Q: What does optB88-vdW give for TaW3C2N2 (space group Cm) (+0.8% uniaxial strain along [001])?
A: The calculated band gap is 0.00 eV.

Task: estimate the rev-vdW-DF2 result for rhombohedral LaZrN2 (space group R-3m) (+2.25% biaxial strain in the (0001) plane).
Answer: density of states within about 0.2 eV of the Fermi level 0.272 states/eV per atom, mean Fermi velocity 7.262 10⁵ m/s, energy relative to the unstrained cell 13.51 meV/atom and mean in-plane stress, positive in tension 6.594 GPa

Task: estimate the revTPSS result for Ti3HfC4 (space group Cmmm).
Answer: density of states within about 0.2 eV of the Fermi level 0.150 states/eV per atom

Q: What does r²SCAN give for In2Ga3P5 (space group Imm2) (+1.6% biaxial strain in the (100) plane)?
A: The volume is 22.8 Å³ per atom.

Task: estimate the HSE result for monoclinic Sr3MoO6 (space group C2/m) (at 10 GPa).
Answer: longest distance from O to its first shell of neighbours 1.898 Å and change in volume -7.300 %

Task: estimate the mTASK result for C8H6N2O2Se4 (space group P-1) (+1.6% biaxial strain in the (100) plane, other dimensions held).
Answer: calculated smallest direct gap 1.372 eV

Q: What does revTPSS give for cubic AuSnSb (space group P-43m) (remark: doubtful: it includes the strain energy of another functional's geometry)?
A: The formation energy is -0.05 eV per atom.

Q: What does PET-OMat-S (machine-learned potential) give for monoclinic HfVO4 (space group C2/m) (remark: without LO-TO splitting)?
A: The highest zone-center phonon frequency is 846 cm⁻¹.